Calculated properties

Crystal & Symmetry & Theory & Bulk modulus [GPa] \\
\hline
BaCa$_2$Mg & P4mm & r2SCAN meta-GGA & 16 \\
CrIrTe & Cmcm & r²SCAN+rVV10 & 51 \\
V$_{12}$O$_{29}$ & P$\bar{1}$ & r²SCAN+U & 78 \\
Ti4Al2CO & P-3m1 & r2SCAN meta-GGA & 155 \\
La$_3$PtSi$_3$ & Imm2 & r2SCAN meta-GGA & 75 \\
SrAg4P2 & R-3m & r2SCAN meta-GGA & 72 \\
TiTa$_5$Nb$_2$ & I4/mmm & r2SCAN meta-GGA & 184 \\
Rh3Ga2S2 & R-3m & r2SCAN meta-GGA & 124 \\
NH4NaPO3F·H2O & Pc & r²SCAN+rVV10 & 36 \\
ScRuRhAl & Pmmm & r2SCAN meta-GGA & 180 \\
MgNi$_3$Zn$_2$ & P4/mmm & r2SCAN meta-GGA & 136 \\
C$_{12}$H$_{11}$IN$_2$S & Cc & r²SCAN+rVV10 & 12 \\
ZrCu2Zn3 & P6/mmm & r2SCAN meta-GGA & 132 \\
MnCoPtAl & F$\bar{4}$3m & r2SCAN meta-GGA & 186 \\
ZrMnPt$_6$ & P4/mmm & r2SCAN meta-GGA & 231 \\
Y$_2$AlSn$_2$ & Immm & r2SCAN meta-GGA & 70 \\
Rb$_2$(H$_3$PO$_4$)(SeO$_4$) & Pc & r2SCAN meta-GGA & 23 \\
Sc$_4$Sb$_2$O & I4/mmm & r2SCAN meta-GGA & 90 \\
MgBe$_{13}$ & Fm$\bar{3}$c & r2SCAN meta-GGA & 102 \\
MnCo$_2$InN & P4/mmm & r2SCAN meta-GGA & 178 \\
Mg4Pt5Cu & P4/mmm & r2SCAN meta-GGA & 149 \\
HfTaSe & P4/nmm & r²SCAN+rVV10 & 79 \\
Ba2LaF6 & Immm & r2SCAN meta-GGA & 68 \\
Nd3OsO7 & Cmcm & r2SCAN meta-GGA & 140 \\
Mg$_3$In & I4/mmm & r2SCAN meta-GGA & 44 \\
Ca$_2$InAlS$_5$ & Cmc2$_1$ & r2SCAN meta-GGA & 49 \\
K$_4$P$_2$S$_6$ & P2$_1$/c & r²SCAN+rVV10 & 18 \\
Ti$_2$ZnN & Cmcm & r2SCAN meta-GGA & 165 \\
La$_2$Au$_2$SnSi & P3m1 & r2SCAN meta-GGA & 80 \\
TbAu2Al2 & P4/nmm & r2SCAN meta-GGA & 114 \\
Cu$_4$AuIn & F$\bar{4}$3m & r2SCAN meta-GGA & 134 \\
Sr3AlAs3 & Cmce & r²SCAN+rVV10 & 48 \\